We ran HSE06 on B on As's site in zinc-blende GaAs (F-43m) (in its lowest form at each charge) and found that its change in charged-state formation energy at E$_F$ = VBM, q = -2, hydrostatic ΔV/V = -1.5% is -123 meV, its change in charged-state formation energy at E$_F$ = VBM, q = -2, hydrostatic ΔV/V = +1.5% is 114 meV, its ΔE$_f$ at -2% biaxial strain in the (001) plane, lowest-energy defect orientation, q = -2, E$_F$ = E$_{VBM}$ is -356 meV, its ΔE$_f$ at +2% biaxial strain in the (001) plane, lowest-energy defect orientation, q = -2, E$_F$ = E$_{VBM}$ is -106 meV, its ΔE$_{form}$ (-1% strain, uniaxial stress ∥ [110], q = -2, E$_F$ at VBM, most stable orientation) is -164 meV and its ΔE$_{form}$ (+1% strain, uniaxial stress ∥ [110], q = -2, E$_F$ at VBM, most stable orientation) is -25 meV.

We ran HSE06 on Si on Hf's site next to interstitial Cu in monoclinic HfO2 (P21/c) (in its lowest form at each charge) (remark: the supercell may bias an open shell's anisotropy; not checked against measurements) and found that its change in charged-state formation energy at E$_F$ = VBM, q = +2, hydrostatic ΔV/V = -1.5% is -9 meV, its change in charged-state formation energy at E$_F$ = VBM, q = +2, hydrostatic ΔV/V = +1.5% is -21 meV, its strain-induced shift in formation energy under -2% in-plane biaxial strain on (001), q = +2, E$_F$ = E$_{VBM}$ is -438 meV, its strain-induced shift in formation energy under +2% in-plane biaxial strain on (001), q = +2, E$_F$ = E$_{VBM}$ is 225 meV, its strain-induced shift in formation energy for charge state q = +2 with E$_F$ at the valence band maximum, uniaxial stress along [100], ε = -1% is -90 meV and its strain-induced shift in formation energy for charge state q = +2 with E$_F$ at the valence band maximum, uniaxial stress along [100], ε = +1% is 84 meV.

When an Ag atom occupying a Ga lattice site (AgGa) in wurtzite GaN (P6$_3$mc, no. 186) (lowest-energy structure taken separately for each charge) is calculated with HSE06 (remark: not checked against measurements), the change in charged-state formation energy at E$_F$ = VBM, q = -2, hydrostatic ΔV/V = -1.5% is 182 meV, the change in charged-state formation energy at E$_F$ = VBM, q = -2, hydrostatic ΔV/V = +1.5% is -181 meV, the strain-induced shift in formation energy under -2% in-plane biaxial strain on (001), q = -2, E$_F$ = E$_{VBM}$ is 206 meV, the strain-induced shift in formation energy under +2% in-plane biaxial strain on (001), q = -2, E$_F$ = E$_{VBM}$ is -551 meV, the ΔE$_{form}$ (-1% strain, uniaxial stress ∥ [100], q = -2, E$_F$ at VBM, most stable orientation) is -37 meV and the ΔE$_{form}$ (+1% strain, uniaxial stress ∥ [100], q = -2, E$_F$ at VBM, most stable orientation) is -118 meV.

When a H interstitial defect (H$_\text{i}$) in BN (F$\bar{4}$3m, no. 216) (lowest-energy structure taken separately for each charge) is calculated with HSE06 (remark: not checked against measurements), the change in charged-state formation energy at E$_F$ = VBM, q = +1, hydrostatic ΔV/V = -1.5% is 152 meV, the change in charged-state formation energy at E$_F$ = VBM, q = +1, hydrostatic ΔV/V = +1.5% is -153 meV, the ΔE$_f$ at -2% biaxial strain in the (001) plane, lowest-energy defect orientation, q = +1, E$_F$ = E$_{VBM}$ is 350 meV, the ΔE$_f$ at +2% biaxial strain in the (001) plane, lowest-energy defect orientation, q = +1, E$_F$ = E$_{VBM}$ is -177 meV, the ΔE$_{form}$ (-1% strain, uniaxial stress ∥ [110], q = +1, E$_F$ at VBM, most stable orientation) is 78 meV and the ΔE$_{form}$ (+1% strain, uniaxial stress ∥ [110], q = +1, E$_F$ at VBM, most stable orientation) is -109 meV.

We ran HSE06 on O on C's site next to a vacancy of Si in 4H-SiC (P63mc) (in its lowest form at each charge) (remark: not checked against measurements) and found that its change in charged-state formation energy at E$_F$ = VBM, q = -1, hydrostatic ΔV/V = -1.5% is -8 meV, its change in charged-state formation energy at E$_F$ = VBM, q = -1, hydrostatic ΔV/V = +1.5% is -8 meV, its strain-induced shift in formation energy under -2% in-plane biaxial strain on (001), q = -1, E$_F$ = E$_{VBM}$ is -154 meV, its strain-induced shift in formation energy under +2% in-plane biaxial strain on (001), q = -1, E$_F$ = E$_{VBM}$ is -208 meV, its ΔE$_{form}$ (-1% strain, uniaxial stress ∥ [100], q = -1, E$_F$ at VBM, most stable orientation) is -130 meV and its ΔE$_{form}$ (+1% strain, uniaxial stress ∥ [100], q = -1, E$_F$ at VBM, most stable orientation) is -80 meV.

We ran HSE06 on N on O's site next to Sn on In's site in InGaZnO4 (P2/m) (with its cations ordered, in its lowest form at each charge) (remark: not checked against measurements) and found that its formation energy change ΔE$_{form}$ of the defect in charge state 0 for a -1.5% hydrostatic change in cell volume is -3 meV, its formation energy change ΔE$_{form}$ of the defect in charge state 0 for a +1.5% hydrostatic change in cell volume is 1 meV, its formation energy at -2% (001) biaxial strain relative to the unstrained crystal, q = 0 is -99 meV, its formation energy at +2% (001) biaxial strain relative to the unstrained crystal, q = 0 is 99 meV, its change in defect formation energy at -1% strain under uniaxial stress along [100], charge state 0 is -17 meV and its change in defect formation energy at +1% strain under uniaxial stress along [100], charge state 0 is 18 meV.

We ran HSE06 on a Nb substitutional (NbSi) in Si-I (lowest-energy structure taken separately for each charge) and found that its change in charged-state formation energy at E$_F$ = VBM, q = +1, hydrostatic ΔV/V = -1.5% is -2 meV, its change in charged-state formation energy at E$_F$ = VBM, q = +1, hydrostatic ΔV/V = +1.5% is -4 meV, its ΔE$_f$ at -2% biaxial strain in the (001) plane, lowest-energy defect orientation, q = +1, E$_F$ = E$_{VBM}$ is 54 meV, its ΔE$_f$ at +2% biaxial strain in the (001) plane, lowest-energy defect orientation, q = +1, E$_F$ = E$_{VBM}$ is 128 meV, its ΔE$_{form}$ (-1% strain, uniaxial stress ∥ [110], q = +1, E$_F$ at VBM, most stable orientation) is 9 meV and its ΔE$_{form}$ (+1% strain, uniaxial stress ∥ [110], q = +1, E$_F$ at VBM, most stable orientation) is -21 meV.

When a C atom occupying a Si lattice site (CSi) in beta-Si$_3$N$_4$ (lowest-energy structure taken separately for each charge) is calculated with HSE06 (remark: the supercell may bias an open shell's anisotropy; not checked against measurements), the change in charged-state formation energy at E$_F$ = VBM, q = +1, hydrostatic ΔV/V = -1.5% is -121 meV, the change in charged-state formation energy at E$_F$ = VBM, q = +1, hydrostatic ΔV/V = +1.5% is 108 meV, the strain-induced shift in formation energy under +2% in-plane biaxial strain on (001), q = +1, E$_F$ = E$_{VBM}$ is -190 meV, the ΔE$_{form}$ (-1% strain, uniaxial stress ∥ [100], q = +1, E$_F$ at VBM, most stable orientation) is -70 meV and the ΔE$_{form}$ (+1% strain, uniaxial stress ∥ [100], q = +1, E$_F$ at VBM, most stable orientation) is -77 meV.

We ran HSE06 on the P–P complex (PGe–PGe) in diamond-cubic Ge (lowest-energy structure taken separately for each charge) and found that its formation energy change ΔE$_{form}$ of the defect in charge state 0 for a -1.5% hydrostatic change in cell volume is -13 meV, its formation energy change ΔE$_{form}$ of the defect in charge state 0 for a +1.5% hydrostatic change in cell volume is 10 meV, its formation energy relative to the unstrained crystal at -2% biaxial strain in the (001) plane, most stable orientation, defect charge 0 is -70 meV, its formation energy relative to the unstrained crystal at +2% biaxial strain in the (001) plane, most stable orientation, defect charge 0 is -20 meV, its formation enthalpy change of the defect in charge state 0 with uniaxial loading along [110] to -1% strain, preferred orientation is -73 meV and its formation enthalpy change of the defect in charge state 0 with uniaxial loading along [110] to +1% strain, preferred orientation is -71 meV.

When Sc on Ni's site in Ni (Fm-3m) is calculated with RPBE (remark: this method missed its lab check), the formation energy change ΔE$_{form}$ for a -1.5% hydrostatic change in cell volume is 134 meV, the formation energy change ΔE$_{form}$ for a +1.5% hydrostatic change in cell volume is -130 meV, the change in defect formation energy at -2% biaxial strain in the (111) plane is 258 meV, the change in defect formation energy at +2% biaxial strain in the (111) plane is -242 meV, the change in defect formation energy at -1% strain under uniaxial stress along [100] is 25 meV and the change in defect formation energy at +1% strain under uniaxial stress along [100] is -26 meV.

We ran HSE06 on a H interstitial defect (H$_\text{i}$) in cubic ZnTe (lowest-energy structure taken separately for each charge) (remark: not checked against measurements) and found that its change in charged-state formation energy at E$_F$ = VBM, q = +1, hydrostatic ΔV/V = -1.5% is 86 meV, its change in charged-state formation energy at E$_F$ = VBM, q = +1, hydrostatic ΔV/V = +1.5% is -84 meV, its ΔE$_f$ at +2% biaxial strain in the (001) plane, lowest-energy defect orientation, q = +1, E$_F$ = E$_{VBM}$ is -16 meV, its ΔE$_{form}$ (-1% strain, uniaxial stress ∥ [110], q = +1, E$_F$ at VBM, most stable orientation) is 67 meV and its ΔE$_{form}$ (+1% strain, uniaxial stress ∥ [110], q = +1, E$_F$ at VBM, most stable orientation) is -11 meV.

When a Br atom occupying an O lattice site (BrO) in α-Al$_2$O$_3$ (lowest-energy structure taken separately for each charge) is calculated with HSE06 (remark: not checked against measurements), the change in charged-state formation energy at E$_F$ = VBM, q = +1, hydrostatic ΔV/V = -1.5% is 396 meV, the change in charged-state formation energy at E$_F$ = VBM, q = +1, hydrostatic ΔV/V = +1.5% is -387 meV, the strain-induced shift in formation energy under -2% in-plane biaxial strain on (001), q = +1, E$_F$ = E$_{VBM}$ is 868 meV, the strain-induced shift in formation energy under +2% in-plane biaxial strain on (001), q = +1, E$_F$ = E$_{VBM}$ is -623 meV, the ΔE$_{form}$ (-1% strain, uniaxial stress ∥ [100], q = +1, E$_F$ at VBM, most stable orientation) is 142 meV and the ΔE$_{form}$ (+1% strain, uniaxial stress ∥ [100], q = +1, E$_F$ at VBM, most stable orientation) is -132 meV.

When Al on C's site next to a vacancy of C in C (Fd-3m) (in its lowest form at each charge) is calculated with HSE06, the formation energy change ΔE$_{form}$ of the defect in charge state 0 for a -1.5% hydrostatic change in cell volume is 212 meV, the formation energy change ΔE$_{form}$ of the defect in charge state 0 for a +1.5% hydrostatic change in cell volume is -215 meV, the formation energy relative to the unstrained crystal at -2% biaxial strain in the (001) plane, most stable orientation, defect charge 0 is 319 meV, the formation energy relative to the unstrained crystal at +2% biaxial strain in the (001) plane, most stable orientation, defect charge 0 is -660 meV, the formation enthalpy change of the defect in charge state 0 with uniaxial loading along [110] to -1% strain, preferred orientation is 15 meV and the formation enthalpy change of the defect in charge state 0 with uniaxial loading along [110] to +1% strain, preferred orientation is -273 meV.

We ran HSE06 on the Cl–O complex (Cl$_\text{O}$–O$_\text{i}$) in monoclinic ZrO$_2$ (P2$_1$/c, no. 14) (lowest-energy structure taken separately for each charge) (remark: not checked against measurements) and found that its change in charged-state formation energy at E$_F$ = VBM, q = -1, hydrostatic ΔV/V = -1.5% is 153 meV, its change in charged-state formation energy at E$_F$ = VBM, q = -1, hydrostatic ΔV/V = +1.5% is -124 meV, its strain-induced shift in formation energy under -2% in-plane biaxial strain on (001), q = -1, E$_F$ = E$_{VBM}$ is 396 meV, its strain-induced shift in formation energy under +2% in-plane biaxial strain on (001), q = -1, E$_F$ = E$_{VBM}$ is -241 meV, its strain-induced shift in formation energy for charge state q = -1 with E$_F$ at the valence band maximum, uniaxial stress along [100], ε = -1% is 20 meV and its strain-induced shift in formation energy for charge state q = -1 with E$_F$ at the valence band maximum, uniaxial stress along [100], ε = +1% is -13 meV.

We ran HSE06 on a B atom occupying a Ge lattice site (BGe) in quartz-type GeO$_2$ (lowest-energy structure taken separately for each charge) (remark: the supercell may bias an open shell's anisotropy; not checked against measurements) and found that its formation energy change ΔE$_{form}$ of the defect in charge state 0 for a -1.5% hydrostatic change in cell volume is -32 meV, its formation energy change ΔE$_{form}$ of the defect in charge state 0 for a +1.5% hydrostatic change in cell volume is 29 meV, its formation energy at -2% (001) biaxial strain relative to the unstrained crystal, q = 0 is -58 meV, its formation energy at +2% (001) biaxial strain relative to the unstrained crystal, q = 0 is 46 meV, its formation enthalpy change of the defect in charge state 0 with uniaxial loading along [100] to -1% strain, preferred orientation is -30 meV and its formation enthalpy change of the defect in charge state 0 with uniaxial loading along [100] to +1% strain, preferred orientation is -4 meV.

We ran PBEsol on a Ta substitutional (TaAl) in Al (Fm$\bar{3}$m, no. 225) (remark: this method missed its lab check) and found that its formation energy change ΔE$_{form}$ for a -1.5% hydrostatic change in cell volume is 0 meV, its formation energy change ΔE$_{form}$ for a +1.5% hydrostatic change in cell volume is 4 meV, its change in defect formation energy at -2% biaxial strain in the (111) plane is 4 meV, its change in defect formation energy at +2% biaxial strain in the (111) plane is 23 meV, its change in defect formation energy at -1% strain under uniaxial stress along [100] is -2 meV and its change in defect formation energy at +1% strain under uniaxial stress along [100] is -2 meV.